Computed values

amorphous SiO2 surface carrying 4.1 × 10¹⁴ OH/cm², band of the bend of OH bonded to Si (the 4th highest in wavenumber of 4 such; 4 modes per cell) at the reacting site before the step O-H* + HfCl4 → O-HfCl3* + HCl, 1.5 nm² supercell
functional: r²SCAN+rVV10
remark: such values missed their lab check in r2SCAN+rVV10; one small patch, and a learned potential made the glass
harmonic wavenumber (intensity-weighted mean): 875 cm-1
harmonic wavenumber with D in place of H: 701 cm-1

reaction of H3PO4 with GaCl2(H2O)–SbH2 (model compound for GaSb) that cleaves the Ga–Sb linkage in aqueous solution, direct reaction in 1 M etchant without forming an adduct, 3 extra explicit solvent waters
functional: r²SCAN-D4/SMD//B3LYP-D4
remark: this method missed its lab check; a lower path may exist; the metal has fewer neighbors than in many solids, so may react far more easily than its film; the metal may hold too few waters; ωB97M-V's barriers on metals are below measured ones
Gibbs energy barrier at 25 °C (largest rise from the reactants or any minimum reached first, even off the path): 116.4 kJ/mol
log10 of the Eyring rate per bond in s⁻¹ (25 °C, 1 mol/L of etchant): -7.6